Computed values

Calculations on SiH adsorbed on Si-terminated hexagonal MoSi2(10-11) with RPBE//rev-vdW-DF2 (remark: the same calculation in rev-vdW-DF2 missed its lab check) yield a formation energy (against SiH4(g) and H2(g)) of -0.58 eV. Calculations on the etch step (*Si)SiHCl2 + HF(g) → *SiH + SiHCl2F(g) (HF breaking the last Si-Si back bond) on H/Si(111) at a coverage of one H on every top-layer Si atom (1.15 nm² cell) with transition-state theory on RPBE//r²SCAN+rVV10 (remark: r2SCAN+rVV10 missed its lab check on barriers) yield a log10 of the rate of crossing the barrier in s⁻¹ (from the gas at 1 Torr, per free site, 25 °C) of -22.2, a log10 of the rate of crossing the barrier in s⁻¹ (from the gas at 1 Torr, per free site, 250 °C) of -11.5 and a log10 of the rate of crossing the barrier in s⁻¹ (from the gas at 1 Torr, per free site, 600 °C) of -5.7. With HISS + transition-state theory with a kT/h prefactor, we obtain for host O atom near the interface of a-Al2O3 on a-InGa3Zn2O8 (0.4 Å into the amorphous Al2O3 from interface 2, total charge +1, reaction: O-H → H on another O, sought towards the channel's middle) (remark: one path at one site in one model; not checked against measurements) a log10 of the zero-point-corrected reverse rate per second (at 125 °C) of 2.0 and a log10 of the zero-point-corrected reverse rate per second (at 400 °C) of 6.7. Calculations on Cl(ads) on Ni(111) with optB88-vdW//rev-vdW-DF2 (remark: the same calculation in rev-vdW-DF2 missed its lab check on binding energies) yield a harmonic free energy of adsorption at 10 Pa (200 °C) of -2.58 eV, a harmonic free energy of adsorption at 10 Pa (300 °C) of -2.37 eV and a harmonic free energy of adsorption at 10 Pa (400 °C) of -2.17 eV. With ωB97M-V//ωB97X-D3(BJ), we obtain for gaseous InMe2(Me-amd) (name: (N,N'-dimethylacetamidinato)dimethylindium) a change in the cation's energy on relaxing from the neutral's geometry of -0.34 eV. With DD-RSH-CAM, we obtain for a Cl substitutional on O (Cl_O) in polar orthorhombic zirconium dioxide (on the 4a site with 3 Zr + 1 O neighbours at a mean 2.23 Å) (remark: this charge state isn't settled) a distance from the Cl atom to its nearest neighbour, Zr (charge -2) of 2.44 Å, a displacement of the Cl atom from the lattice site (charge -2) of 0.25 Å, a distance from the Cl atom to its nearest neighbour, Zr (charge -3) of 2.44 Å and a displacement of the Cl atom from the lattice site (charge -3) of 0.27 Å. Calculations on trimethylsiloxy-functionalized α-cristobalite SiO2(101) (2.4 OSiMe3 and 2.4 OH per nm²) with adsorbed AlCl3 (coverage 0.61 per nm², intact) with RPA+rSE@PBEsol//r²SCAN+rVV10 (remark: not checked against measurements; distant slab atoms move, so it may depend on the cell's size; one of several forms of this termination; counts from the monomer, though the vapour can be largely dimers) yield an adsorption energy (negative if bound) of -1.51 eV. Calculations on an O atom (bonded to 2 In and 1 Ga; 3.45 Å from the defect) at an O vacancy holding two H (charge +2; as one H on metal and a hydroxyl; the missing O was bonded to 2 In and 1 Ga; nearest metals Ga at 1.9 Å, In at 2.1 Å, In at 2.2 Å, Ga at 3.2 Å and Ga at 3.2 Å) in amorphous In-Ga-Zn-O (In:Ga:Zn = 1:3:2) with LAK on r²SCAN geometries (remark: such values missed their lab check; a learned potential made the glass) yield a quadrupole coupling C_Q of ¹⁷O of 3.70 MHz. With rev-vdW-DF2//r²SCAN+rVV10, we obtain for the reaction BH3(g) + H* → BH2* + H2(g) (exchange with a surface group; the two bonds swap partners) at a surface Si atom on Si0.5Ge0.5(001)-2×1 with H surface coverage, in-plane lattice constant fixed to that of Si (ε = −2.0%) (2.36 nm² cell) (remark: not checked against measurements; one random arrangement of the alloy; other bonds change too) an activation barrier (from an intermediate) of 0.61 eV, a transition-state energy (relative to the separated reactants) of -0.17 eV, a reverse barrier (from the adsorbed products) of 0.05 eV and an overall barrier (largest rise from any state to a later one, desorption included) of 0.61 eV. With rev-vdW-DF2, we obtain for CHCHC adsorbed on Ni/Si-terminated NiSi(010) (axes b < a < c) (remark: this method missed its lab check) a formation energy (against CH4(g) and H2(g)) of 3.05 eV. Calculations on a N substitutional on O (N_O) in monoclinic hafnia (in its lowest form at each charge) with DD-r²SCAN (remark: not checked against measurements) yield a lowest principal value of the elastic dipole (positive if it expands the crystal) (charge -1, Fermi level at the valence band top) of 1.4 eV, a middle principal value of the elastic dipole (positive if it expands the crystal) (charge -1, Fermi level at the valence band top) of 2.5 eV and a highest principal value of the elastic dipole (positive if it expands the crystal) (charge -1, Fermi level at the valence band top) of 6.9 eV. With HSE06 on r²SCAN+rVV10 geometries, we obtain for Y+Ta co-substituted ZrO2 with the tetragonal P42/nmc structure (cation-site fractions: 6.25% Y, 6.25% Ta) (stress-free, one quasi-random Zr28Y2Ta2O64 cell) (remark: not checked against measurements) a highest filled level relative to the polar Pca21 phase's (aligned at the anions) of -0.16 eV and a lowest empty level relative to the polar Pca21 phase's (aligned at the anions) of 0.08 eV. With ωB97M-V with measured sublimation enthalpies, we obtain for the reaction Mo((CH3)3CN)2(N(CH3)2)2(g) + 4 O2(g) → Mo(s) + 2 CH3C(CH2)CH3(g) + 4 CO2(g) + 7 H2(g) + 2 N2(g) (remark: this method missed its lab check) a reaction enthalpy at 298 K of -15.64 eV. Calculations on a surface Ru atom (bonded to 6 Al and 4 Ru, and to Al of the adsorbate; level with the adsorbate-free surface's top heavy atom) beside reacted AlMe2(OiPr) (split into C4H10AlO (on Al and Ru) and CH3 (on Ru)) on pristine RuAl(110) (coverage 1.00 per nm²) with r²SCAN ΔSCF on r²SCAN+rVV10 geometries (remark: its lab check passed, but had no case like this; its calibration, in a metal, may not carry over; other products may be lower) yield a core-level Ru 3d5/2 binding energy (from the Fermi level, calibrated to one measured line) of 278.54 eV. With PBE0-D3(BJ) on r²SCAN+rVV10 geometries, we obtain for the reaction Ga-O + H2O → Ga-OH + H-O of one molecule with one Ga-O bond in amorphous Ga2O3 (at one 1.84 Å bond picked as typical, with the attacked Ga bonded to 4 O, and the leaving O to 3 Ga at angles of 114° and 114° to the bond) (remark: a learned potential made the glass) a calculated gap of the cell at Γ (before the molecule comes) of 4.52 eV and a calculated gap of the cell at Γ (with the molecule beside it, before it reacts) of 4.51 eV. Calculations on the Cl-transfer step from adsorbed AlCl3 to the Ir(111) surface, AlCl3* → AlCl2* + Cl* with rev-vdW-DF2 yield a Al-Cl distance in the transition state (breaking bond) of 2.67 Å, a magnitude of the transition state's imaginary frequency (rigid slab) of 106 cm-1, a net Bader charge on the adsorbate in the transition state of 0.39 e and a zero-point correction to the forward barrier of -0.02 eV. With r²SCAN+rVV10, we obtain for non-polar orthorhombic (Pbcn) Hf0.5Zr0.5O2 with La on 12.5% of the cation sites and F on 6.25% of the anion sites (stress-free, one quasi-random Hf14Zr14La4O60F4 cell) an effective coordination number of F of 2.7, a mean bond length of F of 2.302 Å, an effective coordination number of O of 2.9 and a mean bond length of O of 2.117 Å. Calculations on a near-interface C dangling bond with three Si back-bonds at SiO2 on both polar faces of 4H-SiC, in model 4 (0.8 Å into the 4H-SiC from interface 2, the C face, (000-1), of 4H-SiC against SiO2, total charge 0, reaction: C• + H2 → C-H + H) with r²SCAN + transition-state theory with a kT/h prefactor (remark: one path at one site in one model; the same calculation in HSE06 missed its lab check) yield a log10 of the zero-point-corrected forward rate per second (at 125 °C) of 9.3, a log10 of the zero-point-corrected forward rate per second (at 400 °C) of 11.0, a log10 of the zero-point-corrected reverse rate per second (at 125 °C) of 10.3 and a log10 of the zero-point-corrected reverse rate per second (at 400 °C) of 11.6. Calculations on MnI(CO) → Mn(CO) + I (gas phase) with B2GP-PLYP-D3(BJ)//ωB97X-D3(BJ) (remark: not checked against measurements; spin-contaminated; a ligand is only loosely held, with no true bond) yield a bond dissociation energy at 0 K of 2.49 eV. With CCSD(T)//ωB97X-D3(BJ), we obtain for the gas-phase ion-pair formation e⁻ + MoHCl → MoH⁺ + Cl⁻ + e⁻ (remark: not checked against measurements) a thermochemical threshold energy at 0 K of 7.98 eV. With LAK on r²SCAN geometries, we obtain for a Ga atom (bonded to 4 O; 3.35 Å from the defect) at an O vacancy holding one H (charge -1; as H on metal; the missing O was bonded to 1 In and 2 Ga; nearest metals Ga at 1.5 Å, In at 1.6 Å, Ga at 2.3 Å, Ga at 3.3 Å and Zn at 3.6 Å) in amorphous In-Ga-Zn oxide (In:Ga:Zn = 1:4:1) (remark: such values missed their lab check; a learned potential made the glass; metals trap two of the electrons, and in HSE06 such forms are almost never as stable as charge +1; the sign means little, as η is near 1) a quadrupole coupling C_Q of ⁷¹Ga of 14.3 MHz. Calculations on a C atom (bonded to O, and to Co of the surface) of intact adsorbed CO on clean Si-Co-Si trilayer-terminated CoSi2(111) (coverage 0.91 per nm²) with PBEsol ΔSCF on r²SCAN+rVV10 geometries (remark: not checked against measurements) yield a core-level C 1s binding-energy shift (relative to C bonded to O in gaseous CO, after adding the adsorbate-free surface's work function) of -5.14 eV. With r2SCAN, we obtain for an O atom (bonded to 1 Ga and 2 Zn; 2.85 Å from the defect) at an O vacancy (charge +2; the missing O was bonded to 3 In; nearest metals In at 2.2 Å, In at 2.3 Å, In at 2.4 Å, Zn at 2.8 Å and Ga at 3.4 Å) in melt-quenched amorphous InGaZnO4 (quench rate 3 K/ps) (remark: not checked against measurements; a learned potential made the glass; includes a lasting rearrangement of the glass; without the cell's charged background, about 0.2 eV higher per unit of positive charge; with the core hole its sign may differ) an initial-state O 1s binding-energy shift (relative to its element's mean in the defect-free film) of 0.06 eV and an initial-state O 1s binding-energy shift (relative to the same atom without the defect) of 0.35 eV. Calculations on the gas-phase reaction Zr(OEt)4 → Zr(OH)(OEt)3 + C2H4 with transition-state theory on r²SCAN-D4//PBE0-D3(BJ) (remark: not checked against measurements) yield a log10 of the high-pressure rate constant in s⁻¹ (200 °C) of -14.3, a log10 of the high-pressure rate constant in s⁻¹ (300 °C) of -9.3 and a log10 of the high-pressure rate constant in s⁻¹ (400 °C) of -5.7. Calculations on gaseous NMe3 (name: trimethylamine) with PBE0-D3(BJ)//ωB97X-D3(BJ) yield a vertical ionization energy of 8.29 eV and an adiabatic ionization energy of 7.56 eV. With RPBE, we obtain for orthorhombic AuCa (space group #63) (axes a < c < b) a lattice constant a of 4.070 Å, a lattice constant b of 11.296 Å and a lattice constant c of 4.696 Å. With r²SCAN on r²SCAN+rVV10 geometries, we obtain for substitutional Si on the Zn site at the 180° domain wall lying in the (21-30) plane of wurtzite ZnO (an IDB* with a kink every 2½ cells, whose step moves those kinks, charge +2, one defect per 89 Å² of wall) (remark: not checked against measurements; uncorrected for its images' field, which can attract the wall) a binding energy to the wall (positive if they attract) of 0.187 eV and a size of its energy difference between the two domains of 0.000 eV. With HSE06, we obtain for S interstitial within a freestanding 1T-PtS2 monolayer (remark: the same atoms are lower as another defect; such values missed their lab check) a transition level above valence band (+1/0) of 0.87 eV, a transition level below conduction band (+1/0) of 1.82 eV, a transition level relative to the vacuum level (+1/0) of -6.15 eV, a transition level above valence band (0/-1) of 2.16 eV, a transition level below conduction band (0/-1) of 0.53 eV and a transition level relative to the vacuum level (0/-1) of -4.85 eV. With B3LYP-D4/C-PCM, we obtain for the first intermediate in the aqueous cleavage of the Si-N bond of Si(NH2)3-NHSiH3 (a cluster model of silicon nitride) by water (helped by ethylenediamine) (3 further explicit waters, etchant at 1 mol/L, associative path; at this point: adduct) a Si-N distance (bond to the leaving group) of 1.752 Å, a Si-O distance (new bond) of 2.040 Å and an angle between the new bond and the bond to the leaving group of 84 degrees. With r2SCAN, we obtain for an O atom (bonded to 4 Zn; 3.16 Å from the defect) at an O vacancy holding one H (charge +1; as H on metal; the missing O was bonded to 1 Ga and 3 Zn; nearest metals Ga at 1.8 Å, Zn at 1.9 Å, Zn at 2.4 Å, Zn at 3.0 Å and Zn at 3.2 Å) in amorphous Ga-Zn oxide (Ga:Zn = 1:2) (remark: such values missed their lab check; a learned potential made the glass) a quadrupole coupling C_Q of ¹⁷O of 2.08 MHz and a field-gradient asymmetry η of 0.35. Calculations on interstitial Ni in wurtzite GaN (space group P63mc) (charge +1, spin 1/2, about Cs symmetry, nucleus: Ga with 4 N at 1.90 to 2.04 Å and 1 Ni at 2.38 Å, 2.38 Å from the atom with the most spin) with r²SCAN on HSE06 geometries (remark: the sign means little, as η is near 1) yield a quadrupole coupling eQVzz/h of ⁶⁹Ga of 28.4 MHz. Calculations on Pb-doped rutile TiO2 with 2 Pb replacing Ti and 2 O vacancies per 8 formula units (lowest arrangement found, stress-free, space group Cm, the ideal rutile cell's axes a ≤ b) with LDA (remark: not checked against measurements; the rutile cell is probably only metastable; the rutile cell is partly reconstructed) yield a lattice constant a of 4.591 Å, a lattice constant b of 4.591 Å, a lattice constant c of 3.004 Å, a volume per formula unit of 31.62 Å³ and a largest deviation of a cell angle from 90° of 2.9 degrees.